First-principles data

MoIr5 (C2/m), (010) surface, thickness t = 7.7 Å; HSE12+SOC; calculated band gap: 0.00 eV
Ti2VGe6 (C222); hybrid DFT (HSE06); calculated band gap: 0.00 eV
InGaSe2 (C2/m), sheet, layer count 2; HSE12; calculated band gap: 2.39 eV
Ca2Zr3O8 (C2/m); DFT-LDA; calculated band gap: 3.66 eV
UHg2 (P6/mmm), (10-10) surface, thickness t = 13.2 Å; WC; calculated band gap: 0.00 eV
Y2PtSi (Amm2), (010) surface, thickness t = 4.0 Å; rev-vdW-DF2 (remark: doubtful: the gap is so narrow that the bands may be crossed or inverted); calculated band gap: 0.07 eV
Sn3GeO6 (R3); r2SCANh; calculated band gap: 3.47 eV
Ir8Ni (I4/mmm); hybrid DFT (HSE06); calculated band gap: 0.00 eV